Calculated properties

With DFT-r2SCAN, we obtain for ZrMo [Pm-3m] a magnetization M of 0.00 μB/atom.
Calculations on Rb₂NaAu₃Sb₂ [#166] with DFT-HSE06 yield a calculated direct gap E_g^dir of 1.45 eV.
With r2SCAN+rVV10, we obtain for CsInSBr₂ [#26] a magnetization M of 0.00 μB/atom.
Calculations on TlGeCl₃ [#148] with DFT-PBE yield a calculated density of 3.39 g cm⁻³, a ΔE vs. competing phases of -39 meV atom⁻¹ and an atomization energy per atom of 2.96 eV atom⁻¹.
Calculations on TlAgCdSe2 [P2/m] with r2SCAN+rVV10 yield a lowest optical phonon frequency ω_opt(Γ) of 28 cm⁻¹ and a phonon ω_max of 184 cm⁻¹.
Calculations on LiTi2Ir4 [P4/mmm] with DFT-r2SCAN yield a magnetization M of 0.00 μB/atom.
With DFT-r2SCAN, we obtain for ordered Ba₀.₅Sr₀.₅ [#221] an ω_log (r2SCAN) of 4.5 meV and a λ_ep⟨(ħω)²⟩ with the r²SCAN functional of 8 meV².
With r2SCAN with spin-orbit coupling, by independent particles and with the shift to HSE06's gap, at long wavelengths, we obtain for SnSbSF3 [P1] (gap: HSE06, wavelength: 589, thickness: 500) a zero-frequency IPA refractive index n(0) including spin–orbit interaction of 2.07 and a static birefringence Δn (IPA, with SOC) of 0.184.
With DFT-r2SCAN, we obtain for KCdSb [P63/mmc] a hot-electron energy loss rate due to polar optical phonons of 0.128 eV/ps, a hot-electron mass of 0.08 m_e, an energy relaxation rate of a hot hole from polar optical phonon (POP) scattering of 0.280 eV/ps, a hot-hole effective mass m_h* of 0.345 m_e and a Pekar factor 1/ε_∞ − 1/ε_0 for hot-carrier cooling of 0.0316.
With r2SCAN+rVV10, we obtain for Sc4N2S3 [C2/m] a cell volume per atom of 17.3 Å3/atom.
Calculations on Cs₂GeSe₄ [#12] with DD-r2SCANH with spin-orbit coupling yield an excess of the smallest direct bandgap over the fundamental bandgap at the DD-r2SCANH level of 0.09 eV.
Calculations on LiBaIrH₆ [#160] with DFT-r2SCAN yield a magnetization M of 0.00 μB/atom.
With DFT-r2SCAN, we obtain for BaHg₂O₂ [#12] an E_form of -1.38 eV atom⁻¹.
Calculations on NaBaCeSbO6 [F-43m] with r2SCAN+rVV10 yield a calculated density of 5.84 g cm⁻³, a ΔE vs. competing phases of 66 meV atom⁻¹ and an atomization energy per atom of 5.43 eV atom⁻¹.
Calculations on NbSeCl [#12] with r2SCAN+D4 yield a cell volume per atom of 21.9 Å3/atom.
Calculations on ScNbB2 [Amm2] with DFT-r2SCAN yield a cell volume per atom of 12.3 Å3/atom.
Calculations on Ba₂HfS₄ [#139] with DFT-r2SCAN yield a splitting between the top two valence bands at the VBM of 0.16 eV, a smallest direct gap between the first and second conduction bands near the band edge of 0.92 eV and a minimum splitting between the top two valence bands near the VBM of 0.09 eV.
Calculations on NaNbOF₄ [#9] with GW (G₀W₀@r2SCAN) yield a calculated bandgap energy of 7.84 eV.
With BEEF-vdW, we obtain for CsLa₂Te₃ [#160] a calculated bandgap energy of 0.00 eV.
Calculations on SrZrP2 [R-3m] with r2SCAN+rVV10 yield an E_form of -1.44 eV atom⁻¹.
With r2SCAN, from the optical spectrum, we obtain for YTeSe [#129] a plasma frequency ω_p of the free electrons of 5.33 eV.
With PBEsol, from the Fermi surface, we obtain for CuZr₃Te₆ [#11] a mean plasma energy ħω_p of 1.69 eV.
With DFT-r2SCAN, we obtain for CaAlSi₃ [#156] an E_form of -0.17 eV atom⁻¹.
With HSE06 with spin-orbit coupling, we obtain for TlGeI₂Cl [#6] a fraction of the CBM spin texture along a single axis (HSE06) of 64 %, a spin splitting at the bottom of the conduction band with the HSE06 hybrid functional of 108 meV, a HSE06 band gap including spin-orbit coupling of 2.17 eV, a fraction of the valence-band-edge spin texture along a single axis (HSE06) of 65 %, a VBM spin splitting (HSE06) of 232 meV and a Rashba spin-orbit coupling parameter at the bottom of the conduction band in HSE06 of 0.84 eV Å.